Computed values

Compound & Space group & System & Method & Remark & Result & experiment \\
\hline
InGa2N3 & #186 & V_{In}^{×}, cell size N_atoms = 36 & DFT (PBE) & - & average outward breathing displacement of the defect's nearest neighbours 0.065 Å; displacement d_max of the most displaced host atom 0.207 Å & - \\
HfZr2CN2 & #107 & - & DFT (PBE) & - & cell parameter a 3.257 Å; c-axis length 13.91 Å & - \\
AuGaGeTe4 & #82 & V_{Ge}^{×}, supercell size: 35 atoms, reference: pure elements & DFT-LDA & doubtful: it includes the strain energy of another functional's geometry & defect formation energy 2.4 eV & - \\
CdCuAl4O8 & #216 & - & DFT (r2SCAN) & - & largest atomic spin magnetic moment 0.633 Bohr magnetons & - \\
(0001)-oriented beta-trisilicon tetranitride surface & - & 7.3 Å slab & SCAN & - & electron affinity (EA) 3.9 eV & Si3N4 (amorphous): electron affinity 2.1 eV \\
Ga2AlAs2Sb & #119 & - & DFT (PBE) & - & average volume per atom 26 A^3/atom & - \\
(11-20)-oriented ordered Mg0.5Zn0.5O surface & #166 & 7.4 Å slab & DFT-LDA & - & electron affinity (EA) 4.0 eV & - \\
BiSbSeTe2 & #160 & ultrathin sheet, number of layers: 1 & r2SCAN+rVV10 & doubtful & ionization energy 5.4 eV & - \\
Sr2HfRuO6 & #87 & N_{O} (6-fold site), 8.33% N doping & DFT (PBEsol) & - & density of states N(E) averaged over approximately E_F ± 0.4 eV 0.454 states/eV per atom; spin polarisation near the Fermi level -2.44 %; total magnetization of the cell 0.629 Bohr magnetons; largest atomic spin magnetic moment 0.266 Bohr magnetons & - \\
In2GaP2As & #44 & As_{i}^{×}, cell size N_atoms = 30 & revPBE & doubtful & total magnetization of the cell 1.003 Bohr magnetons & - \\
ordered Sn0.5Ge0.5O & #129 & Sn_{Ge}^{×}, supercell size: 32 atoms, reference: pure elements & DFT (r2SCAN) & doubtful: it includes the strain energy of another functional's geometry & defect formation energy -0.7 eV & - \\
elemental lithium (Li) & #229 & Y_{Li}, 1/54 substitution & MACE-MPA-0 (machine-learned potential) & - & energy of substitution 0.7 eV & - \\